bare a-InGaZnO₄ surface, Ga atom (in C2H6Ga; bonded to 2 C, and to 2 O of the surface) of reacted GaMe3 (split into C2H6Ga (on O) and CH3 (on Ga)), 0.86 nm⁻² coverage; HSE06 ΔSCF on r2SCAN+rVV10 geometries (remark: not checked against measurements; one small patch, and a learned potential made the glass; other products may be lower); Ga 2p3/2 core-level shift (CLS) from gallium coordinated to 3 C in an isolated GaMe3 molecule -0.06 eV